DFT results

[transition-state theory with Eckart tunneling on ωB97M-V//ωB97X-D3(BJ)] gas-phase formation of GeHCl3 and AlH2Cl from GeCl4 and AlH3 via ligand exchange (remark: not checked against measurements; part of the path wasn't followed, so the barrier may be higher; overstated, as the saddle lies below the reactants): log10 of the rate constant in cm³ molecule⁻¹ s⁻¹ (100 °C, high-pressure limit) = -12.4, log10 of the rate constant in cm³ molecule⁻¹ s⁻¹ (200 °C, high-pressure limit) = -12.5, log10 of the rate constant in cm³ molecule⁻¹ s⁻¹ (300 °C, high-pressure limit) = -12.6, log10 of the rate constant in cm³ molecule⁻¹ s⁻¹ (400 °C, high-pressure limit) = -12.6
[rev-vdW-DF2 on r2SCAN+rVV10 geometries] single Re atom on freestanding graphene with a H-terminated four-atom hole (one C and its three neighbours), one H on each of 6 rim atoms (remark: not checked against measurements; a trap on the path costs more to leave; assumes that the spin changes freely; leaving the opening costs more): barrier to pass through the sheet from where it lands = 0.36 eV
[PBEsol ΔSCF on r2SCAN+rVV10 geometries] bare a-InGaZnO4 surface, surface O atom (bonded to 2 Ga, and to Zr of the adsorbate; 0.2 Å below the adsorbate-free surface's top heavy atom) beside intact adsorbed ZrCp(NMe2)3, coverage 0.86 per nm² (remark: its lab check passed, but had no case like this; one small patch, and a learned potential made the glass; at best metastable, as a reacted form is lower): core-level O 1s binding energy (from the vacuum level of the adsorbate-free surface, calibrated to one measured line) = 535.95 eV, core-level O 1s binding-energy shift (relative to the substrate's own line) = -0.14 eV
[LDA] rock-salt MgO, (111) film clamped to the lattice of VN, space group R-3m, pseudocubic axes a ≤ b ≤ c (remark: not checked against measurements): lattice constant a = 4.099 Å, lattice constant b = 4.099 Å, lattice constant c = 4.099 Å, volume per formula unit = 17.20 Å³, largest deviation of a cell angle from 90° = 1.5 degrees
[rev-vdW-DF2//r2SCAN+rVV10] pristine TiN(100), reaction AlMe3 → C3H8Al* + H* (by C-H scission, with the H going to the surface's N; AlMe3 = trimethylaluminium), 1.16 nm² cell (remark: r2SCAN+rVV10 missed its lab check on barriers): activation barrier (from the adsorbed state) = 1.45 eV, transition-state energy (relative to the separated reactants) = -0.35 eV
[HSE06] HfZrO4 (Pc), Fe on Hf's site, polar orthorhombic phase, Hf and Zr in alternate (001) planes, charge -1, spin 5/2, about C1 symmetry, nucleus: Fe with 6 O at 1.97 to 2.23 Å, part of the defect and with the most spin (remark: transition-metal guests' couplings missed their lab check; the orbital term is left out, and may be large): isotropic ⁵⁷Fe hyperfine coupling a = -20.9 MHz, axial ⁵⁷Fe hyperfine coupling b (A∥ = a + 2b) = -0.09 MHz
[PBEsol on r2SCAN geometries] zirconium (P6_3/mmc, hexagonal), migration of the copper interstitial (remark: the same calculation in r2SCAN missed its lab check; a lower path may be missing): energy of the highest saddle above the substitutional guest = 1.33 eV
[transition-state theory on rev-vdW-DF2//r2SCAN+rVV10] amorphous SiO2 with 4.1 OH/nm², bis(2,4-dimethylpentadienyl)ruthenium adsorbed on a full inhibitor layer of (dimethylamino)trimethylsilane (bound by SiMe3(NMe2) + H* → SiC3H9* + C2H7N; 2.8 per nm²), less one molecule per cell,, 1.45 nm² cell, gas at 10 Pa (remark: not checked against measurements; one patch of a glass that a learned potential made; the slab has a lower form; with estimated vibrations): log10 of the equilibrium fractional coverage by the intact molecule, ignoring reactions (250 °C) = -9.3
[optB88-vdW//rev-vdW-DF2] decomposition of surface-bound CNH to NH* and a carbon adatom on Si-terminated C54 TiSi2 (111) (remark: not checked against measurements; the surface itself rearranges): reaction energy (each species adsorbed separately) = -1.11 eV
[LAK on r2SCAN geometries] amorphous In-Ga-Zn oxide (In:Ga:Zn = 4:2:3), O atom (bonded to 1 In and 2 Ga at 1.84 to 2.13 Å), defect-free, quenched sample 6 (remark: such values missed their lab check; a learned potential made the glass): quadrupole coupling C_Q of ¹⁷O = 5.56 MHz
[transition-state theory on HSE06-D3(BJ)//r2SCAN+rVV10] amorphous HfO2 with 6.7 OH per nm², reaction O-H* + Hf(MeCp)2Me2 → O-Hf(MeCp)2Me* + CH4 (Hf(MeCp)2Me2 = dimethylbis(methylcyclopentadienyl)hafnium) at a full inhibitor layer of aniline (bound by aniline + OH* → C6H6N* + H2O; 4.2 per nm²), 1.19 nm² cell, gas at 10 Pa (remark: not checked against measurements; crowded by its periodic images; from a constrained structure, not a true saddle; one patch of a glass that a learned potential made; with estimated vibrations): log10 of the rate constant of the reaction from the adsorbed state in s⁻¹ (250 °C) = -38.4
[harmonic transition-state theory on RPBE//rev-vdW-DF2] elementary step Mo(NH2)(HF)F3* → Mo(NH2)F3* + HF* on the Mo/N termination of β-Mo2N(001): log10 of the forward rate constant in s⁻¹ (200 °C) = 12.7, log10 of the forward rate constant in s⁻¹ (300 °C) = 12.7, log10 of the forward rate constant in s⁻¹ (400 °C) = 12.7
[r2SCAN+rVV10//rev-vdW-DF2] CO adlayer on the Si-terminated WSi2(112) surface (tetragonal phase), 1.24 nm² cell (remark: not checked against measurements): mean adsorption energy per adsorbate (negative if bound) (0.8 per nm²) = -0.82 eV
[optB88-vdW//r2SCAN+rVV10] bare Ru(0001) surface, reaction Hf(NMe2)4 → C8H23HfN4* + H* (by C-H scission; Hf(NMe2)4 = tetrakis(dimethylamido)hafnium) at a full inhibitor layer of isopropanol (bound by iPrOH → C3H7O* + ½ H2; 3.8 per nm²), less one molecule per cell,, 1.57 nm² cell (remark: not checked against measurements; no path to this product was searched; the inhibitors move aside, over an unknown barrier): reaction energy (from the separated reactants to the adsorbed products) = -1.01 eV
[r2SCAN with semicore states] a-In–Ga–Zn–O with cation ratio In:Ga:Zn = 2:1:2, O atom (bonded to 2 In and 2 Zn at 1.97 to 2.19 Å), defect-free, quenched sample 1 (remark: such values missed their lab check; a learned potential made the glass): quadrupole coupling C_Q of ¹⁷O = -2.09 MHz
[ωB97M-V/SMD//B3LYP-D4] the aqueous cleavage of the Si-O bond of SiF3-OSiH3 (a cluster model of SiO2) by HF with H3PO4, 3 further explicit waters, etchant at 1 mol/L, its parts already together, associative path (remark: this method missed its lab check): Gibbs energy of the fourth transition state relative to the separated reactants (Si-O breaks and H transfer, 25 °C) = 30.1 kJ/mol, Gibbs energy of the product complex relative to the separated reactants (25 °C) = 19.4 kJ/mol
[r2SCAN] amorphous gallium-zinc oxide (1:5 Ga:Zn), Ga atom (neighbours O at 1.82, 1.86, 1.86 and 1.91 Å; nearest metal Zn at 2.82 Å; 2.09 Å from the defect) at an O vacancy (charge +1; the missing O was bonded to 2 Ga and 1 Zn; nearest metals Ga at 1.6 Å, Zn at 1.8 Å, Ga at 2.1 Å, Zn at 3.4 Å and Zn at 3.4 Å) (remark: not checked against measurements; a learned potential made the glass; this method's Ga and In couplings were 30 to 70% too small in two measured radicals; the isotropic part lacks core polarization; this form is never the stable one in HSE06): isotropic ⁶⁹Ga hyperfine coupling = -28.2 MHz, principal ⁶⁹Ga hyperfine value (smallest in size) = -27.9 MHz, principal ⁶⁹Ga hyperfine value (middle in size) = -28.1 MHz, principal ⁶⁹Ga hyperfine value (largest in size) = -28.7 MHz
[HSE06 on r2SCAN+rVV10 geometries] (Y, Ti)-codoped HfO2 in the antipolar Pbca structure (6.25% and 3.12% cation substitution, respectively, with compensating vacancies at 1.56% of O sites), stress-free, one quasi-random Hf29Y2TiO63 cell (remark: not checked against measurements): calculated band gap (counting any defect levels) = 4.89 eV
[r2SCAN+rVV10] non-crystalline Si3N4, reaction Si-N + HF → Si-F + H-N of one molecule with one Si-N bond, at one 1.74 Å bond picked as typical, with the attacked Si bonded to 4 N, and the leaving N to 3 Si at angles of 109° and 130° to the bond, in the product (remark: a learned potential made the glass; the molecule splits at another bond first; the attacked bond doesn't fully break): Bader charge of the attacked Si = 3.13 e, Bader charge of the leaving N = -2.00 e, Bader charge of the molecule's F = -0.88 e, Bader charge of the transferred H = 0.44 e
[HSE06 on r2SCAN geometries] Si(100)-(2×1), with one OH and one H on each dimer, and every OH on the same side of the row, then modified (OH replaced by F: 0.8 per nm²), recoil ejection of F from the surface, kick along the outward normal to the F atom, which has 1 F-Si bond to the surface and lies 0.59 Å below the highest atom, 1.18 nm² cell at 0 K (remark: the same calculation in r2SCAN missed its lab check on differences between elements' cohesive energies): frozen-atom removal energy (to take neutral F far away with every atom frozen) = 5.73 eV
[harmonic transition-state theory on r2SCAN+rVV10//rev-vdW-DF2] CH3CH2CH3* -> CH3CH2CH2* + H* on γ-TiAl(110) with Al termination (remark: the same calculation in rev-vdW-DF2 missed its lab check on barriers; the slab's lower magnetic state isn't used): log10 of the forward rate constant in s⁻¹ (200 °C) = -2.5, log10 of the forward rate constant in s⁻¹ (300 °C) = 0.0, log10 of the forward rate constant in s⁻¹ (400 °C) = 1.8, log10 of the reaction probability per collision from the gas (300 °C) = -13.0
[HSE06 ΔSCF on r2SCAN+rVV10 geometries] bare α-Al2O3(0001), Cl atom (bonded to Si, and to Al of the surface) of intact adsorbed SiCl4, coverage 0.73 per nm² (remark: not checked against measurements; at best metastable, as a reacted form is lower): core-level Cl 2p3/2 binding-energy shift (relative to Cl bonded to Si in gaseous SiCl4) = 0.07 eV
[r2SCAN-D4//ωB97X-D3(BJ)] gas-phase dissociative electron attachment e⁻ + MoMe(CO)2 → Mo(CO)2 + CH3⁻ (remark: not checked against measurements; a ground state's spin is unsure): thermochemical threshold energy at 0 K = 2.60 eV
[LDA] perovskite (SrHfO3)_8 containing 1 Hf-site Al and 1 O-site F, lowest arrangement found, stress-free, space group P1, pseudocubic axes a ≤ b ≤ c, single domain at 0 K and fixed strain (remark: the same calculation in r2SCAN+rVV10 missed its lab check): mean static permittivity = 27.4, static permittivity along a = 26.5, static permittivity along b = 25.9, static permittivity along c = 29.9